With LAK with a full core hole on r2SCAN geometries, we obtain for an O atom (neighbours Ga at 1.82 Å (which has 4 O), Ga at 1.87 Å (5 O), In at 2.17 Å (6 O)) in amorphous InGaZnO4 (cooled at 270 K/ps) (defect-free, quenched sample 2, rearranged to a lower form, 1 eV broadening, energy scale calibrated to ZnO's measured peak) (remark: such values missed their lab check; a learned potential made the glass) an onset of the O K-edge absorption (where the cross-section reaches 0.25 Mb) of 532.36 eV, a centroid of the O K-edge absorption (over 528 to 548 eV) of 538.38 eV and a peak energy of the O K-edge absorption (the only peak) of 535.2 eV.